First-principles data

| compound | symmetry | case | functional | result |
|---|---|---|---|---|
| Ta3AlC2 | P63/mmc, no. 194 | substitutional Mg on the Al site (Mg(Al)), dopant: Mg, 12.5% | r2SCAN+SOC | density of states within about 0.4 eV of the Fermi energy 0.239 states/eV per atom |
| Hf2Zr2NbS10 | P-3m1 | - | r2SCAN+SOC | density of states within about 0.4 eV of the Fermi energy 0.188 states/eV per atom |
| Ca3Pd8Au | Cm, no. 8 | neutral Pd monovacancy (V(Pd)) (site 1 of 4), supercell of 36 atoms | optB88-vdW | density of states within about 0.4 eV of the Fermi energy 0.582 states/eV per atom |
| SrMg5Y4 | P4/mmm | - | AM05 | density of states within about 0.4 eV of the Fermi energy 1.017 states/eV per atom |
| AgGa2Se4 | I-4 | - | vdW-DF3-opt2 | density of states within about 0.4 eV of the Fermi energy 0.624 states/eV per atom |
| Sr2Pd4GeBi3 | P-4m2, no. 115 | neutral Pd on the Bi site (Pd(Bi)) (5-fold site), supercell of 30 atoms | GGA-PBEsol | density of states within about 0.4 eV of the Fermi energy 0.536 states/eV per atom |
| Mg4Au2Ag3 | P-3m1, no. 164 | neutral Mg on the Ag site (Mg(Ag)) (8-fold site), supercell of 36 atoms | rMS-RPBEl | density of states within about 0.4 eV of the Fermi energy 0.265 states/eV per atom |
| metallic rhodium | - | - | PBEsol+SOC | density of states within about 0.4 eV of the Fermi energy 1.393 states/eV per atom |
| HfW2TiSi4 | Pm | Ta substituting for Ti, 1 in 4 | HISS | density of states within about 0.4 eV of the Fermi energy 0.195 states/eV per atom |
| EuAg4In8 | C2/m, no. 12 | substitutional Au on the Ag site (Au(Ag)), substituted fraction x = 1/8 | GGA-PBEsol | density of states within about 0.4 eV of the Fermi energy 0.574 states/eV per atom; spin polarisation in the vicinity of the Fermi level 40.58 %; net μ_spin per cell 13.97 Bohr magnetons; highest spin moment of any atom 6.888 Bohr magnetons |
| Mn5Si3-type Y5Si3 | - | substitutional K on the Y site (K(Y)) (15-fold site), substituted fraction x = 1/20 | LDA | density of states within about 0.4 eV of the Fermi energy 0.683 states/eV per atom |
| Hf2TiCu4Si4 | C2/m, no. 12 | neutral Cu on the Si site (Cu(Si)) (next to 6 Cu, 2 Hf and 1 Ti), supercell of 33 atoms | r²SCAN | density of states within about 0.4 eV of the Fermi energy 0.402 states/eV per atom |